First-principles data

RPBE//rev-vdW-DF2 gives MoBr* → Mo* + Br* on Si-terminated tetragonal MoSi2(112) with 12.1 preadsorbed O atoms per nm² (1.24 nm² of surface per periodic cell) (remark: the surface itself rearranges; the layer rearranges into a higher form than its reference, and a lower one may exist; the layer has a lower arrangement that the search missed; may include a further rebuilding of the surface) a reaction barrier measured from the adsorbed reactant of 0.20 eV.
rev-vdW-DF2 predicts that Ir(cyclo[CCHCHCHCH])(C2H4)2 adsorbed on Ir(111) has a net Bader charge of the adsorbate of 0.10 e, a ΔWF on adsorption, 1.61 nm² per adsorbate of -1.07 eV and a highest harmonic wavenumber of the adsorbate of 3121 cm⁻¹.
r²SCAN gives the vacancy-type Frank partial dislocation in CdTe (cadmium telluride) in F-43m, no. 216 (b = 1/3⟨111⟩, ξ = ⟨110⟩, SF plane (111), best core geometry from the search, dipole configuration under periodic boundary conditions, core spacing 22 Å) (remark: not checked against measurements) a min. bond angle (Te core) of 77 degrees, a largest bond angle in the Te core of 152 degrees, a minimum relative change in atomic Voronoi volume at the Te core, relative to bulk of -6.1 % and a max[(V_Voronoi − V_bulk)/V_bulk] over atoms at the Te core of 20.3 %.
r²SCAN-D4//ωB97X-D3(BJ) gives the gas-phase dissociative electron attachment e⁻ + SnMe3(O2CH) → SnMe3⁻ + O2CH (remark: not checked against measurements) a thermochemical threshold Eth(0 K) of 2.42 eV.
ωB97M-V//ωB97X-D3(BJ) gives the electron-attachment-induced cleavage of vapor-phase C2F6 into neutral C2F5 and the atomic fluorine anion (parent molecule: hexafluoroethane) (remark: not checked against measurements) a thermochemical threshold Eth(0 K) of 2.04 eV.
r²SCAN+rVV10 gives an R-type (AbA BcB) heterobilayer of MoSSe atop MoSe2 (S-Mo-Se with S at the interface) (stacking sequence read from the bottom up, capital letters denote anions, lattice-matched by strain) (remark: not checked against measurements) a perpendicular distance between facing atomic planes of neighbouring layers of 3.142 Å, an electrostatic potential step Δφ across the slab (vacuum above minus below) of 579.6 mV, a rigid-layer shear mode frequency of 18.6 cm⁻¹, an interlayer breathing mode of rigid layers of 30.6 cm⁻¹ and an interlayer electron transfer (bottom to top) of 4.88 ×10¹² cm⁻².
PBEsol on r²SCAN geometries predicts that Si migration by the vacancy mechanism in TaC in Fm-3m (on C's site, paired with a vacancy of C, rich limits set by the pure elements or spontaneous vacancies, ignoring other compounds) (remark: the same calculation in r2SCAN missed its lab check; diffusion in real samples may be far faster) has an Ea for diffusion, equilibrium cv, Ta-rich of 3.07 eV and an Ea for diffusion, equilibrium cv, C-rich of 3.50 eV.
PBEsol (partly with r²SCAN force constants) + T-matrix and Boltzmann transport gives substitutional H (H_Si) in diamond cubic silicon in Fd-3m, no. 227 (1×10²⁰ cm⁻³ defects in the +1 charge state, H displaced on relaxation into an interstitial–vacancy-like pair, without phonon–carrier scattering) (remark: the same calculation in r2SCAN missed its lab check on dopants that give free carriers; from a small supercell, whose images affect the defect strongly; rough, as an atom is too loosely held to be harmonic; sensitive to a small gap between the defect's levels) a 200 K lattice thermal conductivity of 35.8 W/mK, a 400 K lattice thermal conductivity of 25.5 W/mK and a 600 K lattice thermal conductivity of 20.0 W/mK.
ωB97M(2)//PBE0-D3(BJ) gives the gas-phase reaction Hf(NMe2)3(OEt) → HfH(NMe2)3 + MeCHO (remark: not checked against measurements; the saddle lies below the separated products; a lower saddle may have been missed) an enthalpy of activation at 298 K (one step) of 205.1 kJ mol⁻¹.
r²SCAN+rVV10 gives initially clean bixbyite In2O3(111) after adsorption of 1.7 HBr/nm² (simulation cell with a 1.78 nm² cross-section parallel to the surface) a N_broken (back bonds, per cell) of 0.0.
optB88-vdW//r²SCAN+rVV10 gives the reaction C5H7O2* + NH3 → Hacac + NH2* at a full inhibitor layer of acetylacetone (enol) (bound by Hacac → C5H7O2* + ½ H2; 2.7 per nm²) on clean (111) surface of copper (cell footprint 1.48 nm²) (remark: r2SCAN+rVV10 missed its lab check on layers' densities and losses; other bonds change too) an ETS − E(separated reactants) of 0.30 eV, a final-state energy with products adsorbed, relative to reactants at infinite separation of 0.15 eV, a reaction energy to the fully separated products, referenced to the separated reactants of 0.83 eV and a by-product desorption energy of 0.68 eV.
r²SCAN on r²SCAN+rVV10 geometries predicts that a surface Al atom (bonded to 3 O, and to F of the adsorbate; 0.6 Å above the adsorbate-free surface's top heavy atom) beside intact adsorbed WF6 on clean α-Al2O3(0001) (adsorbed at an areal density of 0.73/nm²) (remark: partly dissociated, with a bond stretched by over 18%; at best metastable, as a reacted form is lower; a bond of the surface opens) has a ground-state Bader charge of Al of 2.49 e and a net Bader charge of the core-ionized aluminum atom, core-hole charge included of 2.98 e.
r²SCAN+rVV10 gives the reaction H* + H* → H2(g) (recombinative desorption) at neighbouring atoms of two dimers in one row (Ge-H and Ge-H) on otherwise clean Ge (001)-2×1 surface with +1.5% in-plane lattice strain (cell cross-section 2.64 nm² parallel to the surface) a R(H-H) in the transition-state geometry, new bond of 1.07 Å, a transition-state interatomic distance of the Ge–H bond broken in the reaction, smaller of two values of 1.82 Å, a TS bond length of the longer of the two Ge–H bonds that are cleaved of 1.83 Å and a lower bound on the imaginary frequency of the transition state of 1090 cm⁻¹.
LDA gives R-stacked bilayer WS2 sliding from the AbA BcB to the AbA CaC configuration (with -1% biaxial strain applied, stacking notation starts at the bottom, capitals mark anions) (remark: not checked against measurements) a 2D elastic coefficient C11 for an individual layer of 170.7 N/m and a 2D elastic coefficient C12 for an individual layer of 34.0 N/m.
LAK on r²SCAN geometries predicts that an In atom (bonded to 6 O at 2.03 to 2.39 Å) in amorphous InGaZnO4 generated with a cooling rate of 270 K/ps (quenched, defect-free, sample ID 1) (remark: such values missed their lab check, which had only other elements; a learned potential made the glass) has a quadrupole coupling constant C_Q of ¹¹⁵In of -270 MHz.
transition-state theory on r²SCAN+rVV10 gives (cyclopentadienyl)tris(dimethylamido)hafnium adsorbed on a full inhibitor layer of benzaldehyde (bound by benzaldehyde → C7H5O* + ½ H2; 2.0 per nm²), less one molecule per cell, on clean (110) surface of tungsten (cell footprint 1.48 nm²) (remark: not checked against measurements; with estimated vibrations) an Ea(molecular desorption, 250 °C) in the Arrhenius rate law of 2.46 eV, a log10 of the prefactor of molecular desorption in s⁻¹ at 250 °C of 24.0, a log10 of the rate constant for non-dissociative desorption in s⁻¹ at 150 °C of -5.3, a log10 of the rate constant for non-dissociative desorption in s⁻¹ at 250 °C of 0.4 and a log10 of the rate constant for non-dissociative desorption in s⁻¹ at 350 °C of 4.1.
r²SCAN+rVV10 gives TiCl4 on an a-Ta2O5 surface with an OH density of 4.7 nm⁻² (intact molecule, surface coverage 0.79 nm^-2) (remark: not checked against measurements; distant slab atoms move, so it may depend on the cell's size; one small patch, and a learned potential made the glass; the surface is metastable, as it has a lower form) an Ead (negative values indicate attraction to the surface) of -1.50 eV.
RPBE//rev-vdW-DF2 predicts that CNH* → NH* + C* on Si-terminated CoSi2(111) (remark: not checked against measurements; the surface itself rearranges) has a ΔrE for separately adsorbed species of 1.28 eV.
r²SCAN-D4//ωB97X-D3(BJ) predicts that the gas-phase dissociation GeMe(OMe)2 → GeMe(OMe) + OCH3 (remark: not checked against measurements) has a D_0 of 2.14 eV.
ωB97M-V/SMD//B3LYP-D4 gives H2SO5 oxidation of the Si–H bond of the Si model cluster SiH(SiH3)2–H in water (3 additional explicit water molecules, 1 M preassociated etchant, single-step oxidation) (remark: this method missed its lab check; probably too high, as this functional overestimates saddles with a long O-O bond) an electronic energy of the transition state relative to the separated reactants (Si-O forms, H-O forms, Si-H breaks, O-O breaks and H transfer) of 101.8 kJ/mol.
r²SCAN ΔSCF on r²SCAN+rVV10 geometries gives a surface O atom (bonded to 3 Hf, and to Ru of the adsorbate; 1.4 Å below the adsorbate-free surface's top heavy atom; one of 2 alike) beside the adsorbed product of the step O-H* + RuCp2 → O-Ru(C5H5)* + CpH on hydroxylated monoclinic HfO2(-111), with 2.3 terminal OH and 2.3 bridging OH per nm² (coverage 0.76 per nm²) (remark: its lab check passed, but had no case like this; the product may have lower forms) an O 1s core-electron binding energy (CEBE) from the adsorbate-free substrate's vacuum level on a scale anchored to one measured line of 535.13 eV, an O 1s core-level shift with respect to the substrate line of -0.08 eV, an initial-state contribution to the O 1s core-level shift relative to the substrate peak of 0.13 eV and a final-state (screening) contribution to the O 1s binding energy shift from the substrate line of -0.21 eV.
RPBE gives magnesium atom replacing aluminum at the Σ3 [1-10](112) symmetric tilt grain boundary in RuAl of CsCl type (1 solute atom per 0.87 nm²) (remark: not checked against measurements) an E_seg at the most stable segregation site, relative to a substitutional site in bulk RuAl (negative if bound) of -0.30 eV.
PBEsol + Boltzmann transport with a constant relaxation time gives Zr4NiP in P4/mcc (r2SCAN structure) (remark: the same calculation in r2SCAN missed its lab check on Hall coefficients for a constant mean free path) an ordinary Hall coefficient R0 at 295 K in a weak field parallel to a (negative for electron-like carriers) of 1.83 ×10⁻¹⁰ m³/C, a RH (ordinary, B → 0, B ∥ c, T = 295 K, negative if electron-like) of -1.44 ×10⁻¹⁰ m³/C and a directionally averaged low-field Hall coefficient R0 at T = 295 K of 0.744 ×10⁻¹⁰ m³/C.
r²SCAN gives B at the coincidence interface of Ru(0001) with N-terminated WC-type TaN(0001) (one solute atom per 1.01 nm², matched at 16:13 surface cells, rotated by 13.9°, TaN strained by 2.2% and 2.2%) (remark: this method missed its lab check; an idealized interface, with no sites tried inside the TaN; the fracture surfaces are metastable) a ΔW_sep per solute atom (Rice-Wang), solute on the Ru fracture surface, negative for embrittlement of -0.40 eV and a ΔW_sep (solute on the Ru fracture surface) of -0.06 J/m^2.
r²SCAN gives a Ga atom (bonded to 4 O; 2.35 Å from the defect) at an O vacancy holding two H (charge +2; as one H on metal and a hydroxyl; the missing O was bonded to 1 Ga and 3 Zn; nearest metals Zn at 1.8 Å, Zn at 1.9 Å, Zn at 2.1 Å, Ga at 2.4 Å and In at 3.4 Å) in amorphous InGaZnO_x (In/Ga/Zn molar ratio 1/2/1) (remark: not checked against measurements; a learned potential made the glass; without the cell's charged background, about 0.2 eV higher per unit of positive charge; with the core hole its sign may differ) an initial-state Ga 1s core-level shift (CLS) from the mean Ga binding energy in the defect-free film of 0.08 eV and a change in the atom's initial-state Ga 1s binding energy on introducing the defect of 0.36 eV.
rev-vdW-DF2//r²SCAN+rVV10 gives the reaction [C5H7O2]* + Zr(NMe2)4 → NMe2* + [C5H7O2]Zr(NMe2)3* (Zr(NMe2)4 = tetrakis(dimethylamido)zirconium) at a full inhibitor layer of acetylacetone (enol) (bound by Hacac → C5H7O2* + ½ H2; 3.4 per nm²) on clean (100)-oriented TiN surface (cell footprint 1.78 nm²) (remark: not checked against measurements; from a constrained structure, not a true saddle) an ETS − E(separated reactants) of 3.66 eV.
PBEsol + harmonic transition-state theory on rescaled r²SCAN geometries and vibrations gives migration of the H interstitial in Zr (zirconium) in P6_3/mmc, no. 194 (tunneling neglected, fastest direction, almost isotropic, at 1 bar H2, assuming a dilute solution and no compound formation) (remark: the same calculation in r2SCAN missed its lab check on activation energies; beyond the dilute limit, so only a formal value) a log10 P (permeability in atoms/m/s, T = 100 °C) of 20.8, a log10 P (permeability in atoms/m/s, T = 400 °C) of 20.2 and a log10 P (permeability in atoms/m/s, T = 800 °C) of 19.9.
r²SCAN-D4//ωB97X-D3(BJ) gives gaseous BH (name: boron monohydride) an adiabatic ionisation energy of 9.36 eV.
r²SCAN+rVV10 predicts that the etch step (*O)2SiF2 + H2(g) → (*O)SiHF2 + *OH (H2 breaking the Si-O back bond; once the site has reacted with 1 HF) on α-cristobalite SiO2(101) with 4.9 single silanols per nm² (1.63 nm² cell) (remark: charges from the smooth valence density) has a net Bader charge on the Si atom involved in the reaction at the transition state of 3.23 e and a net Bader charge on the O atom involved in the reaction at the transition state of -1.51 e.
r²SCAN predicts that the Si vacancy on Si-terminated MnP-type RhSi(011) (ideal cut, lowest-energy termination) (remark: not checked against measurements) has a Vineyard pre-exponential factor of the jump rate along [100] of 79 THz and an imaginary frequency at the top of the migration barrier along [100], given as a positive number of 3.3 THz.
r²SCAN+rVV10//rev-vdW-DF2 gives splitting of CCHCHCHCCHCHC* into co-products CCHCHCHC* and CHCHC* on the (111) face of rhodium (remark: not checked against measurements; the slab's lower magnetic state isn't used) a ΔrE for separately adsorbed species of 0.16 eV.
r²SCAN predicts that Zn migration by the vacancy mechanism in TaSi2 in P6222 (on Si's site, paired with a vacancy of Si) has a Q_Bader(Zn), lowest-energy state of -0.11 e, a magnetic moment of Zn in the lowest-energy state of 0.0 μ_B, a ground-state relaxation volume of 1.3 Å³, a minimum Zn-Si distance in the ground state of 2.53 Å and a minimum Zn-Ta distance in the ground state of 2.65 Å.